DFT (PBEsol) run on lanthanum diantimonide(010) surface (P21/c), 14.5 Å film finished: mean distance to the nearest neighbour = 2.978 Å, distance between the film's outermost nuclei = 12.60 Å, shortest distance between two atoms = 2.791 Å